According to PET-OMat-S (machine-learned potential), trigonal Au-Cu-In compound Au3CuIn2 (P3m1, #156) has a volume of 19.3 Å³ per atom.